1. 3C-SiC (space group F-43m), Si-on-C antisite, 3C polytype, charge +1, spin 1/2, about Cs symmetry, nucleus: Si with 3 C at 1.86 to 1.88 Å and 1 Si at 2.16 Å, 2.16 Å from the atom with the most spin, mean of 2 alike: DD-PBE0 on HSE06 geometries (remark: the isotropic part lacks core polarization) isotropic ²⁹Si hyperfine coupling a 6.72 MHz, axial ²⁹Si hyperfine coupling b (A∥ = a + 2b) -2.82 MHz
2. diamond cubic Si, complex formed by the Cr interstitial and Ga at a substitutional site, charge 0, spin 5/2, about C3v symmetry, nucleus: Si with 4 Si at 2.32 to 2.42 Å and 1 Cr at 2.50 Å, 2.5 Å from the atom with the most spin, mean of 3 alike: HSE (remark: the isotropic part lacks core polarization) isotropic ²⁹Si hyperfine coupling a 9.05 MHz, axial ²⁹Si hyperfine coupling b (A∥ = a + 2b) 0.64 MHz